DFT results

According to r2SCAN+rVV10, Tl2HCl3 in P-1 has a conduction-band effective mass of 0.61 m₀. At the r2SCAN shifted to the HSE06 gap with spin–orbit coupling level, monoclinic Sr2Bi2O2Se3 in No. 12 shows an index of refraction at 589 nm for light polarized 4° from the c-axis of 2.53, a refractive index along the b axis at 589 nm of 4.46 and a refractive index at 589 nm for light polarized almost perpendicular to the bc plane of 4.46. At the DFT (r2SCAN) level, tetragonal Ti2CuAs3 in No. 115 shows a C_abs/V of a small sphere in water (400–700 nm) of 9.8 μm²/μm³ and a C_abs/V of a small sphere in water (700–1350 nm) of 5.6 μm²/μm³. At the DFT (r2SCAN) level, orthorhombic CrIr2Al8 in No. 71 shows a logarithmic derivative of the magnetic moment with respect to volume of 6.12 and a B of 145 GPa. According to r2SCAN+rVV10, monoclinic Ca3InP in No. 12 has a mean imaginary dielectric constant ε₂ due to interband transitions at wavelengths of 800 to 2500 nm of 9.3. According to hybrid DFT (HSE06), CsCe(CO3)2 in C2/c has a size of the largest magnetic moment inside any cerium atomic sphere of 0.95 Bohr magnetons. According to r2SCAN+U, rhombohedral Y2NiCoO6 in No. 148 has an Y 4d orbital occupancy per atom of 1.2, an yttrium 4d band centre (filled states only, valence band top at zero) of -3.49 eV, a Ni 3d orbital occupancy per atom of 8.1, a nickel 3d band centre (filled states only, valence band top at zero) of -3.13 eV, a Co 3d orbital occupancy per atom of 6.9 and a cobalt 3d band centre (filled states only, valence band top at zero) of -4.01 eV. At the DFT (r2SCAN) level, ScFe3B2 in P6/mmm shows a logarithmic derivative of the magnetic moment with respect to volume of 1.35 and a B of 196 GPa. According to DFT (r2SCAN), tetragonal WNi2Ru in No. 123 has a ρλ along the worst axis of 12.6 ×10⁻¹⁶ Ω m². At the r2SCAN+U+rVV10 level, monoclinic Co2InBr8 in No. 12 shows an energy above the convex hull of 117 meV per atom and a crystal density of 4.46 g cm⁻³. At the DFT (r2SCAN) level, Y3CoCu in C2/m shows a density of states at the Fermi energy of 0.85 per eV per atom. According to DFT (r2SCAN), orthorhombic NbGaSi in No. 63 has a 4d-projected local density of states at the Fermi level per eV per niobium atom of 0.50, a 4s-projected local density of states at the Fermi level per eV per gallium atom of 0.003, a 4p-projected local density of states at the Fermi level per eV per gallium atom of 0.086 and a 3p-projected local density of states at the Fermi level per eV per silicon atom of 0.044. According to hybrid DFT (HSE06), triclinic RbPuSnBr6 in No. 1 has a computed VBM–CBM gap of 3.21 eV. According to DFT (r2SCAN), tetragonal Ti4Fe in No. 139 has a largest sphere-integrated spin magnetisation of 0.38 Bohr magnetons. In the lab, CrO2 (P42/mnm) shows a formation enthalpy of -582.8 kJ/mol (298 K). According to r2SCAN+U, rutile chromium(IV) oxide has a heat of formation of -2.08 eV per atom. According to DFT (r2SCAN), cubic Ba4MgSn3O12 in No. 229 has an electric field gradient asymmetry η at the tin nucleus of 0.00.